Within r²SCAN, Pd3CrSe4 (P-43m) is found to have an electric field gradient Vzz at Cr of 0.00 ×10²¹ V/m², an electric field gradient Vzz at Se of -10.1 ×10²¹ V/m² and an electric field gradient asymmetry η at the selenium nucleus of 0.00. Bi2ZnO5 (Pbca) was studied in r²SCAN, where its electron occupation of the 2p subshell per oxygen atom equals 5.0 and its barycentre of the filled part of the O 2p band referenced to the valence band edge Ev equals -2.58 eV. Y3MgC (Pm-3m) was studied in r²SCAN, where its interband contribution to ε2 at 0.5 eV equals 29, its interband contribution to ε2 at 0.75 eV equals 18, its interband contribution to ε2 at 1 eV equals 14, its interband contribution to ε2 at 1.25 eV equals 12, its interband contribution to ε2 at 1.5 eV equals 12 and its interband contribution to ε2 at 2 eV equals 14. Pt2RhS4 (Imma) was studied in r²SCAN, where its DOS(EF) (with SOC) equals 0.56 per eV per atom and its cohesive energy Ec including the spin-orbit interaction equals 4.35 eV atom⁻¹.